Simulation summary

formula & case & theory & remark & electric quadrupole coupling constant C_Q of the O-17 nucleus [MHz] \\
\hline
InGaZnO$_{4}$ with an amorphous structure & O atom (bonded to 2 In and 1 Ga; 3.10 Å from the defect) at an O vacancy holding two H (charge +2; as one H on metal and a hydroxyl; the missing O was bonded to 3 In and 1 Zn; nearest metals In at 1.8 Å, Zn at 2.0 Å, In at 2.4 Å, In at 2.6 Å and Ga at 3.5 Å) & HSE06 on r2SCAN geometries & such values missed their lab check; a learned potential made the glass; includes a lasting rearrangement of the glass & 6.07 \\